{"compound": "w-aluminium nitride", "system": "complex formed by an O-on-N substitution and a B-on-Al substitution, charge +1, atom: O with 3 Al at 1.83 to 1.84 Å, part of the defect", "method": "r²SCAN ΔSCF", "remark": "such values missed their lab check", "O 1s BE shift referenced to the oxygen-on-nitrogen defect with charge +1 [eV]": -1.22, "O 1s initial-state CLS vs. O_N (q = +1) [eV]": -1.40, "final-state contribution to the O 1s core-level shift relative to O on the N site in charge state +1 [eV]": 0.18}
{"compound": "layered hexagonal phase of GaN with a gadolinium cation fraction of 33.3%, constrained to stay flat", "system": "stress-free, Ga32Gd16N48 SQS supercell, one configuration", "method": "PBEsol", "remark": "the same calculation in HSE06 missed its lab check; 4f levels left out", "calculated VBM–CBM gap (counting any defect levels) [eV]": 1.09}
{"compound": "C", "space_group": "Fd-3m", "system": "F on C's site, charge +1, no free-carrier scattering, 1e20 defects/cm³", "method": "PBEsol (partly with r²SCAN force constants) + T-matrix and Boltzmann transport", "remark": "the same calculation in r2SCAN missed its lab check on dopants that give free carriers; from a small supercell, whose images affect the defect strongly", "mode-averaged phonon scattering rate at 4 THz due solely to defect-induced mass disorder [ns⁻¹]": 0.016, "mode-averaged phonon scattering rate at 6 THz due solely to defect-induced mass disorder [ns⁻¹]": 0.088, "mode-averaged phonon scattering rate at 8 THz due solely to defect-induced mass disorder [ns⁻¹]": 0.32, "mode-averaged phonon scattering rate at 12 THz due solely to defect-induced mass disorder [ns⁻¹]": 2.6, "mode-averaged phonon scattering rate at 16 THz due solely to defect-induced mass disorder [ns⁻¹]": 17, "mode-averaged phonon scattering rate at 24 THz due solely to defect-induced mass disorder [ns⁻¹]": 24}
{"compound": "clean W(110) surface", "system": "MoO2Cl2 adsorbed on a full inhibitor layer of acetylacetone (enol) (bound by Hacac → C5H7O2* + ½ H2; 2.7 per nm²), less one molecule per cell,, supercell area of 1.48 nm²", "method": "transition-state theory on optB88-vdW//r²SCAN+rVV10", "remark": "not checked against measurements; its electronic state is in doubt; with estimated vibrations", "Arrhenius activation energy for molecular desorption (400 °C) [eV]": 4.83, "lg(k_des/s⁻¹), molecular desorption, T = 250 °C": -28.6, "lg(k_des/s⁻¹), molecular desorption, T = 400 °C": -18.1, "lg(k_des/s⁻¹), molecular desorption, T = 550 °C": -11.6}
{"compound": "PdSbSe", "space_group": "P213", "system": "r2SCAN structure", "method": "LAK", "G/A (ballistic) across (001) [×10¹⁵ S/m²]": 0.263, "G/A (ballistic) across (110) [×10¹⁵ S/m²]": 0.251, "G/A (ballistic) across (111) [×10¹⁵ S/m²]": 0.250}
{"compound": "hydrogen-passivated Si(100)-2×1 surface with one hydrogen atom on each dimer atom", "system": "etch step (*O)(*Si)(*SiH)SiH + HCl(g) → (*O)(*SiH)SiHCl + *SiH (HCl breaking the Si-Si back bond; O inserted in one of its back bonds), in-plane cell area of 1.18 nm²", "method": "transition-state theory on HSE06-D3(BJ)//r²SCAN+rVV10", "remark": "r2SCAN+rVV10 missed its lab check on barriers", "base-10 logarithm of the reaction rate in s⁻¹ per unoccupied site, starting from the gaseous reactant at 1 Torr and 25 °C": -21.2, "base-10 logarithm of the reaction rate in s⁻¹ per unoccupied site, starting from the gaseous reactant at 1 Torr and 250 °C": -10.9, "base-10 logarithm of the reaction rate in s⁻¹ per unoccupied site, starting from the gaseous reactant at 1 Torr and 600 °C": -5.3, "log10 of the rate constant in s⁻¹ for passage from the adsorbed state through the TS at 25 °C": -15.2, "log10 of the rate constant in s⁻¹ for passage from the adsorbed state through the TS at 250 °C": -3.7}
{"compound": "Sn on Ga's site with added H near the interface of amorphous SiO2 on amorphous InGaZnO4 (model 2)", "system": "2.5 Å into the amorphous InGaZnO4 from interface 1", "method": "HISS", "remark": "one site in one model; includes a wider rearrangement of the stack; not checked against measurements", "defect passivation energy, H2 molecule reference, mid-gap Fermi level of amorphous InGaZnO4 (negative = energy released) [eV]": -1.40}
{"compound": "monoclinic HfO2", "space_group": "P21/c", "system": "interstitial Ti, net spin 0 μB at charge +4 and 1 μB at charge +3", "method": "r²SCAN", "remark": "such energies were too low in their lab check", "vertical optical emission energy, conduction band to defect, charge +4 before capture [eV]": 1.81, "vertical optical transition energy for electron ionization at q = +3 [eV]": 4.20}
{"compound": "5-layer stack of WSe2 in AbA CaC AbA BaB AbA stacking", "system": "site order: bottom to top, uppercase = anion", "method": "HSE06 on r²SCAN+rVV10 geometries", "remark": "not checked against measurements", "CBM energy at 0.53 of the distance from Γ to K, referenced to the top-surface vacuum level [eV]": -3.627, "proportion of the conduction-band-edge state localised in layer 1 from the bottom [%]": 7, "proportion of the conduction-band-edge state localised in layer 2 from the bottom [%]": 24, "proportion of the conduction-band-edge state localised in layer 3 from the bottom [%]": 31, "proportion of the conduction-band-edge state localised in layer 4 from the bottom [%]": 27, "proportion of the conduction-band-edge state localised in layer 5 from the bottom [%]": 10}
{"compound": "gaseous SiMe3(SH)", "system": "name: trimethyl(sulfanyl)silane", "method": "ωB97X-D3(BJ)", "Si partial atomic charge (Hirshfeld) [e]": 0.36, "q_Hirshfeld per Me ligand [e]": -0.07, "Hirshfeld partial charge of the hydrosulfido ligand [e]": -0.12}
{"compound": "polar orthorhombic (Pca21) HfO2 with Sc on 6.25% of the cation sites and compensating vacancies on 1.56% of the O sites", "system": "(001) film at 0% biaxial strain, one quasi-random Hf30Sc2O63 cell", "method": "r²SCAN", "remark": "not checked against measurements", "a [Å]": 5.240, "b-axis lattice constant [Å]": 5.030, "lattice parameter c [Å]": 5.070}
{"compound": "2L WS2 (3R, AbA/BcB)", "system": "biaxial strain of -1%, stacking sequence read from the bottom up, capital letters denote anions", "method": "optB86b-vdW", "remark": "not checked against measurements; sensitive to the choice of valence shells", "spacing of the atomic planes bounding the van der Waals gap [Å]": 3.084}
{"compound": "Ni2Al3", "space_group": "P-3m1, No. 164", "system": "aluminum atoms randomly occupying nickel lattice sites, 8% of Ni sites, equivalent to 3.0 per 100 total lattice sites", "method": "PBEsol", "electronic density of states at the Fermi energy, N(EF) [states/(eV atom)]": 0.25}
{"compound": "bare a-InGaZnO4", "system": "C atom (in C2H5; bonded to 2 H and C, and to In of the surface) of reacted InEt3 (split into C4H10In (on O) and C2H5 (on In)), adsorbed at an areal density of 0.86/nm²", "method": "r²SCAN ΔSCF on r²SCAN+rVV10 geometries", "remark": "not checked against measurements; one small patch, and a learned potential made the glass; other products may be lower", "core-level C 1s binding-energy shift (relative to C bonded to 2 H, C and In in gaseous InEt3) [eV]": 0.61, "initial-state part of the C 1s shift (relative to C bonded to 2 H, C and In in gaseous InEt3) [eV]": 1.74, "final-state (screening) part of the C 1s shift (relative to C bonded to 2 H, C and In in gaseous InEt3) [eV]": -1.13}
{"compound": "dehydrated amorphous SiO2 with strained, exposed Si sites and 1.4 free OH/nm²", "system": "Hf atom (in Cl3Hf; bonded to 3 Cl, and to O of the surface) of the adsorbed product of the step O-H* + HfCl4 → O-HfCl3* + HCl, adsorbed at an areal density of 0.69/nm²", "method": "PBEsol ΔSCF on r²SCAN+rVV10 geometries", "remark": "its lab check passed, but had no case like this; one small patch, and a learned potential made the glass; the surface is metastable, as it has a lower form; its calibration, in a metal, may not carry over; the product may have lower forms; less sure for a transition metal in a compound", "Hf 4f7/2 core ionization energy (relative to the vacuum level of the surface with no adsorbate, calibrated using one experimental peak) [eV]": 22.95}
{"compound": "Al3Li", "space_group": "Pm-3m, No. 221", "system": "Li antisite on the Al site", "method": "PBEsol + dilute-defect thermodynamics", "remark": "not checked against measurements", "effective defect formation energy E_f,eff from the local Arrhenius slope of concentration at 300 °C, stoichiometric compound [eV]": 0.25, "Arrhenius formation energy at 300 °C in Al-rich material (0.2 at.% excess Al) [eV]": 0.31, "Arrhenius formation energy at 300 °C in Li-rich material (0.2 at.% excess Li) [eV]": 0.19}
{"compound": "gas-phase reaction In(NEtMe)3 + H2S → In(NEtMe)2(SH) + HNEtMe", "method": "transition-state theory on ωB97M-V", "remark": "not checked against measurements; the reactants first form a complex; the barrier from the reactants' complex may be much higher", "common logarithm of the pseudo-unimolecular rate constant in s⁻¹ at 200 °C with the co-reactant at 100 Pa": 4.6, "common logarithm of the pseudo-unimolecular rate constant in s⁻¹ at 300 °C with the co-reactant at 100 Pa": 4.0, "common logarithm of the pseudo-unimolecular rate constant in s⁻¹ at 400 °C with the co-reactant at 100 Pa": 3.7}
{"compound": "electron-attachment-induced fragmentation of vapor-phase RhOI into RhI⁻ and neutral O", "method": "CCSD(T)//ωB97X-D3(BJ)", "remark": "not checked against measurements; some of this molecule's thresholds have a large triples correction; spin-contaminated", "thermodynamic threshold (T = 0 K) [eV]": 2.19}
{"compound": "electron-attachment-induced fragmentation of vapor-phase C3F6 into CF2CFCF2⁻ and neutral F", "system": "parent molecule: hexafluoropropene", "method": "B2GP-PLYP-D3(BJ)//ωB97X-D3(BJ)", "remark": "not checked against measurements", "thermodynamic threshold (T = 0 K) [eV]": 3.57}
{"compound": "the gas-phase reaction Ti(NMe2)3(OAc) → Ti(NMe2)3 + OAc", "method": "ωB97M(2)//PBE0-D3(BJ)", "remark": "not checked against measurements", "BDE at 298 K [kJ mol⁻¹]": 498.3}
{"compound": "amorphous In-Ga-Zn oxide (In:Ga:Zn = 4:2:3)", "system": "In atom (bonded to 4 O and 2 H; to 5 O without the defect; 1.86 Å from the defect) at an O vacancy holding two H (charge 0; as two H on metals; the missing O was bonded to 3 In; nearest metals In at 2.0 Å, In at 2.2 Å, In at 2.3 Å, Ga at 3.0 Å and Zn at 3.1 Å)", "method": "LAK on r²SCAN geometries", "remark": "such values missed their lab check, which had only other elements; a learned potential made the glass; the sign means little, as η is near 1", "¹¹⁵In quadrupolar coupling constant C_Q [MHz]": 126}
{"compound": "clean Mo(110) surface", "system": "band of the up-and-down vibration of H bonded to three Mo (mixed with the in-plane vibration of H bonded to three Mo; one mode per cell) at the reacting site before the step F* + H* → HF (earlier: HF dissociates at a bond to H), simulation cell of 1.1 nm²", "method": "rev-vdW-DF2", "remark": "not checked against measurements", "surface-normal component of the infrared intensity per cell [km/mol]": 0.8}
{"compound": "Al(C6H5O)(H2O)5²⁺ (aq)", "system": "octahedral, singlet, ligand bound by 1 phenolic O; ligand, in any protonation state: phenolate", "method": "ωB97M-V/SMD//B3LYP-D4 with no outer waters", "IAO charge on Al [e]": 1.53, "intrinsic atomic orbital charge on the phenolate ligand [e]": -0.63, "mean IAO partial charge on the H₂O ligands [e]": 0.22, "most positive H atomic charge (IAO) [e]": 0.456}
{"compound": "Hf(OEt)4 adsorbed on bare Cu2O(111)", "system": "not dissociated, surface concentration 0.81E14 cm-2", "method": "r²SCAN+rVV10", "surface distortion energy [eV]": 1.12, "adsorbate deformation energy [eV]": 1.87, "interaction energy between the deformed adsorbate and the deformed surface [eV]": -6.79, "nonlocal correlation contribution to the adsorption energy (dispersion) [eV]": -1.04}
{"compound": "gaseous SiHFI⁺", "system": "singlet, cation of: fluoroiodosilyl radical", "method": "ωB97X-D3(BJ)", "harmonic normal-mode frequency no. 1 of 6 counted from the lowest [cm⁻¹]": 214, "harmonic normal-mode frequency no. 2 of 6 counted from the lowest [cm⁻¹]": 462, "harmonic normal-mode frequency no. 3 of 6 counted from the lowest [cm⁻¹]": 528, "harmonic normal-mode frequency no. 4 of 6 counted from the lowest [cm⁻¹]": 804, "harmonic normal-mode frequency no. 5 of 6 counted from the lowest [cm⁻¹]": 1031, "harmonic normal-mode frequency no. 6 of 6 counted from the lowest [cm⁻¹]": 2358}
{"compound": "Rb + Y system (two neutral atoms in free space)", "system": "ΔE = E_pair − ΣE_atom, lowest electronic state identified", "method": "scalar-relativistic LDA", "remark": "not checked against measurements", "two-body interaction energy at 1.3 Å separation [eV]": 64.42, "two-body interaction energy at 1.4 Å separation [eV]": 44.80, "two-body interaction energy at 1.5 Å separation [eV]": 31.42, "two-body interaction energy at 1.6 Å separation [eV]": 22.08, "two-body interaction energy at 1.8 Å separation [eV]": 10.77, "two-body interaction energy at 2 Å separation [eV]": 5.108}
{"compound": "cleavage of a bond to Cl in SiClOCH(CH2N(CH3)2)(CH3)* forming SiOCH(CH2N(CH3)2)(CH3)* and Cl* on δ-Ni2Si(100) with Ni termination (lattice constants b < a < c)", "method": "rev-vdW-DF2", "remark": "this method missed its lab check; the barrier may be far too high, as the path may not begin at the reactant's lowest pose", "activation energy (Ea) relative to the adsorbed reactant state [eV]": 0.44}
{"compound": "a-In-Zn-O (cation ratio In:Zn = 5:1)", "system": "O atom (bonded to 3 In and 1 Zn; to 4 In and 1 Zn without the defect; 3.34 Å from the defect) at an O vacancy (charge +2; the missing O was bonded to 4 In; nearest metals In at 2.1 Å, In at 2.2 Å, In at 2.4 Å, In at 2.8 Å and In at 3.6 Å)", "method": "HSE06 on r²SCAN geometries", "remark": "such values missed their lab check; a learned potential made the glass", "¹⁷O C_Q [MHz]": -1.37}
{"compound": "La2C3", "space_group": "I-43d", "system": "r2SCAN structure", "method": "PBEsol + Boltzmann transport with a constant relaxation time", "remark": "the same calculation in r2SCAN missed its lab check on Hall coefficients for a constant mean free path", "ordinary RH at 295 K (low-field limit, negative if electron-like) [×10⁻¹⁰ m³/C]": -14.2}
{"compound": "the gas-phase insertion Pt(MeCp)(CH3)3 + SiH2 → Pt(SiH2CH3)(MeCp)(CH3)2", "method": "ωB97M-V//ωB97X-D3(BJ)", "Eckart tunnelling factor κ at 100 °C for the highest TS": 1, "Eckart tunnelling factor κ at 200 °C for the highest TS": 1, "Eckart tunnelling factor κ at 300 °C for the highest TS": 1, "Eckart tunnelling factor κ at 400 °C for the highest TS": 1}
{"compound": "MoC (molybdenum monocarbide)", "space_group": "P-6m2, No. 187", "system": "vacancy-mediated Al diffusion, substituting for C, as a complex with a vacant C site", "method": "RPBE on r²SCAN geometries", "remark": "not checked against measurements", "vacancy–solute binding energy, positive for attraction [eV]": 0.30}
{"compound": "dissociative electron attachment to gas-phase GaH2(OH2) yielding H⁻ and GaH(OH2)", "method": "r²SCAN-D4//ωB97X-D3(BJ)", "remark": "not checked against measurements", "thermodynamic threshold (T = 0 K) [eV]": 1.29}